Calculated properties

According to LAK on r2SCAN geometries, an In atom (bonded to 4 O at 2.04 to 2.13 Å) in underdense amorphous InGaZnO4 of density 5.53 g/cm³ (melt-quench model no. 3, without defects) (remark: such values missed their lab check, which had only other elements; a learned potential made the glass) has a ¹¹⁵In quadrupolar coupling constant C_Q of -196 MHz.